Computed values

| crystal | space group | method | Rashba coefficient of the conduction edge in r2SCAN [eV Å] | share of the conduction edge's spins on one axis in r2SCAN [%] | overall share of the conduction edge's spins on one axis in r2SCAN [%] | valley splitting of the valence edge in r2SCAN [meV] |
|---|---|---|---|---|---|---|
| monoclinic Sr₂PbO₃ | No. 5 | r2SCAN with spin-orbit coupling | 0.32 | 97 | 97 | 0.000 |
| rhombohedral TlBiS₂ (thallium bismuth disulfide) | No. 160 | r2SCAN with spin-orbit coupling | 1.34 | 50 | 50 | 0.000 |